Computed values

Na4MoO2N2 (P-1) was studied in r²SCAN, where its average QTAIM charge of Na equals 0.86 e, its average QTAIM charge of Mo equals 2.28 e, its average QTAIM charge of O equals -1.32 e and its average QTAIM charge of N equals -1.53 e.
triclinic Li7Ti5O12 (P1) was studied in r²SCAN+U, where its 300 K effective density of valence-band states NV equals 1.3e+20 per cm³ and its ΔE to next VB (same spin) equals 0.33 eV.
Within r²SCAN, Ag2GaAl (R3m) is found to have an Al quadrupolar coupling constant CQ (absolute value) of 3.91 MHz and a highest ν_NQR(Al) of 1.17 MHz.
Within r²SCAN, monoclinic GeO2 (C2) is found to have a convex hull distance ΔE_hull of 130 meV per atom, an E_coh of 4.87 eV atom⁻¹ and a ρ_calc of 3.42 g/cm3. As measured, GeO2 (amorphous, vitreous) has a density of 3.637 g/cm³ (298 K). As measured, GeO2 (tetragonal, P42/mnm) has a cohesive energy of 4.9919 eV per atom (0 K).
Co2Ta11Se8 (Pnnm) was studied in r²SCAN, where its computed Eg^SOC equals 0.00 eV.
Within r²SCAN, orthorhombic Pt2RhSi (Fmmm) is found to have an atomic volume of 14.2 Å^3/atom.
monoclinic TlCrHfSe4 (P2/m) was studied in r²SCAN+rVV10, where its shortest Cr–Se bond length equals 2.57 Å, its shortest Hf–Se bond length equals 2.64 Å and its shortest Tl–Se bond length equals 3.25 Å.
Within r²SCAN+U, monoclinic ZnMn2(PO4)2 (C2/c) is found to have an atomic volume of 11.6 Å^3/atom.
Within r²SCAN, cubic ZnBeCr4S8 (F-43m) is found to have a Be quadrupolar coupling constant CQ (absolute value) of 0.022 MHz, a highest ν_NQR(Be) of 0.011 MHz, an EFG tensor eigenvalue Vzz for Cr of 0.28 ×10²¹ V/m², a Cr quadrupolar asymmetry parameter ηQ of 0.86, a Cr quadrupolar coupling constant CQ (absolute value) of 1.00 MHz and a highest ν_NQR(Cr) of 0.558 MHz.
Within r²SCAN+rVV10, TiTeS (P21/m) is found to have a real permittivity ε′ at 633 nm of 2.6 and an ε2 at 633 nm of 9.3.
Within r²SCAN+rVV10, Pb5CdBr12 (C2/m) is found to have a shortest Cd–Br bond length of 2.80 Å and a shortest Pb–Br bond length of 3.02 Å.
VCoGe (F-43m) was studied in r²SCAN, where its electron effective mass equals 0.50 m_0.